Formula; Space group; System; Theory; Result
Sr2Co2O5 (010) surface; Cc; outermost layer 2 O, subsurface O; r²SCAN; outer atoms move out from slab middle (O) -0.19 Å
LiSCN; Pnma; (011) surface, ending in S over Li; r²SCAN; outer atoms move out from slab middle (S) 0.13 Å
SnP2O3Cl8 (001) surface; P-1; outermost layer a half layer of Cl, subsurface a half layer of Cl and P; r2SCAN+rVV10; outer atoms move out from slab middle (Cl) 0.03 Å
Ti3Ni4Zn; R-3m; (10-11) surface, ending in half a plane of Zn over Ni; r²SCAN; outer atoms move out from slab middle (Zn) -0.22 Å
LaPdAl4; Cmcm; (010) surface, ending in half a plane of Al over Al; r²SCAN; outer atoms move out from slab middle (Al) -0.39 Å
ordered W0.5Mo0.5S2 (0001) surface; P-3m1; outermost layer S, subsurface W, S, S and Mo; r2SCAN+rVV10; outer atoms move out from slab middle (S) 0.00 Å
EuAuIn4 (001) surface; Cmcm; outermost layer a half layer of In, subsurface In and EuAuIn; r²SCAN; outer atoms move out from slab middle (In) -0.43 Å
ScHf2Fe3 (101) surface; P4/mmm; outermost layer HfFe, subsurface ScFe; r²SCAN; "outer atoms move out from slab middle (Fe) 0.01 Å; outer atoms move out from slab middle (Hf) -0.06 Å"
full-Heusler Ni2MnSn (110) surface; -; outermost layer Ni2MnSn, subsurface Ni2MnSn; r²SCAN; "outer atoms move out from slab middle (Ni) -0.17 Å; outer atoms move out from slab middle (Sn) 0.24 Å; outer atoms move out from slab middle (Mn) 0.02 Å"
YNMO (10-1) surface; P21/c; outermost layer O, subsurface O and O; r2SCAN+U; outer atoms move out from slab middle (O) -0.14 Å
IrSbP (100) surface; P21/c; outermost layer Sb, subsurface Ir; r²SCAN; outer atoms move out from slab middle (Sb) 0.03 Å
In; Fm-3m; (110) surface, ending in half a plane of In over In; r²SCAN; outer atoms move out from slab middle (In) -0.29 Å
Nb2Ru (11-20) surface; P-3m1; outermost layer Nb2Ru, subsurface Nb2Ru; r²SCAN; "outer atoms move out from slab middle (Nb) 0.00 Å; outer atoms move out from slab middle (Ru) -0.21 Å"
SrZnTi2O6 (110) surface; C2/c; outermost layer O, subsurface Sr; r²SCAN; outer atoms move out from slab middle (O) 0.02 Å
La2Ru2Ga3 (010) surface; P-1; outermost layer La, subsurface Ga; r²SCAN; outer atoms move out from slab middle (La) -0.27 Å
YRh2B2C (101) surface; I4/mmm; outermost layer a half layer of Y, subsurface Rh; r²SCAN; outer atoms move out from slab middle (Y) -0.44 Å